Calculated properties

r²SCAN run on ZrTa₂Mo₆ in P-31m finished: volume = 16.6 Å³ per atom